Simulation summary

- InCuO in C2/c: r²SCAN electronic DOS in a window of about ±0.4 eV centered on the Fermi energy 0.173 states/eV per atom
- Ta2MoCN2 in Amm2: PET-OMAD-S (machine-learned potential) V/N 11.2 Å3/atom
- InGa7S8 in P3m1: PBE+D3(BJ) hole eff. mass (directional harmonic avg.) 0.392 m_0
- AlGa2P3 in No. 156: LDA mass density 3.635 g/cm³, mean NN distance 2.338 Å, cell length a 3.811 Å, lattice constant c 18.84 Å, average nearest-neighbor distance at the 4-coordinate P site 2.341 Å
- AlBN2 in No. 164: PBEsol+D3(BJ) theoretical minimum direct band gap 2.061 eV
- CSi7 in No. 38: MS2 electronic DOS in a window of about ±0.2 eV centered on the Fermi energy 0.040 states/eV per atom
- wurtzite CSi, -1.2% axial strain in the [1-100] direction: PBEsol+D3 E(ε) − E(0) 2.235 meV/atom, uniaxial stress (tension positive) -5.778 GPa
- GeS4Y2 in No. 119: LDA average electron effective mass 0.38 m_0
- HfCO4 in Pmmm, at 5 GPa: r²SCAN cell length a 2.824 Å, b 6.174 Å, lattice constant c 6.751 Å, mass density 7.182 g/cm³, mean NN distance 1.802 Å, average nearest-neighbor distance at the 6-coordinate C site 1.830 Å
- ordered AlSe0.5S0.5, isolated sheet, biaxial strain ε∥ = +2%: GGA-PBE (remark: without LO-TO splitting) highest-frequency Γ mode without LO–TO splitting 455 cm⁻¹
- Hf2N2S in P63/mmc: GGA-PBE incompressibility 170 GPa
- AlBP2 in No. 12, 2 GPa: rev-vdW-DF2 largest B–ligand distance in the first coordination shell 2.180 Å, volume change -1.890 %
- Cd4SSe2Te in P3m1, +1% biaxial strain in the (0001) plane: Stillinger-Weber (force field) E(ε) − E(0) 1.765 meV/atom, half-trace of the in-plane stress tensor (compression negative) 0.991 GPa
- Ge2O8PbSi in No. 35: r²SCAN theoretical energy gap 1.40 eV
- Hf2O9Pb3Zr in No. 35: PBE+rVV10L hole eff. mass (directional harmonic avg.) 0.614 m_0
- CsLuO6Ti2 in No. 38, 6 GPa: LDA theoretical energy gap 2.16 eV